FeOF (Pna21) by HSE06 -> computed band gap 3.6 eV
LuPt2Ga (Cmcm) by r2SCAN -> computed band gap 0.0 eV
Lu6VSb2 (P-6) by r2SCAN -> computed band gap 0.0 eV
KSbF6 (P42/mcm) by HSE06 -> computed band gap 7.7 eV
tolovkite (IrSbS) (P213) by HSE06 -> computed band gap 2.1 eV
Al2(HPO4)(H2PO4)(PO4) (P1) by DD-r2SCANH -> computed band gap 10.6 eV
SrAlTaO5 (Cmme) by HSE06 -> computed band gap 5.4 eV
YbZn2As2 (P-3m1) by r2SCAN -> computed band gap 0.0 eV
Ni4CuB4 (Immm) by PBE -> computed band gap 0.0 eV
Na2Hg3O4 (C2/m) by HSE06 -> computed band gap 2.8 eV
ThCo3B2 (P6/mmm) by r2SCAN -> computed band gap 0.0 eV
Mn6Sb2Se3 (R3m) by r2SCAN+rVV10 -> computed band gap 0.0 eV
Sr2ZnBi2 (Pmmn) by HSE06 -> computed band gap 0.0 eV
CaLaMnH6 (F-43m) by PBE -> computed band gap 1.1 eV
BiSb3Cl2 (Pnma) by HSEsol -> computed band gap 0.9 eV
Sc2MnSi2 (C2/m) by r2SCAN -> computed band gap 0.0 eV